Task: estimate the PET-OMat-S (machine-learned potential) result for monoclinic Fe3Al4 (No. 12).
Answer: K_0 127 GPa

Task: estimate the r2SCAN meta-GGA result for orthorhombic HfIrCoIn (No. 44).
Answer: K_0 181 GPa

Task: estimate the GGA-PBEsol result for Cs2K2CdP2 (R-3m).
Answer: K_0 16 GPa

Q: What does EAM (force field) give for cubic Ta5W3 (No. 229)?
A: The K_0 is 229 GPa.